r2SCAN run on Ir in Fm3̄m, no. 225, C-F pair (interstitial C and F off-centre on a vacant Ir site), 108-site cell, pair separation 4.77 Å, no common host neighbours, C with 6 and F with 3 Ir neighbours finished: displacement of F from the ideal lattice site = 0.64 Å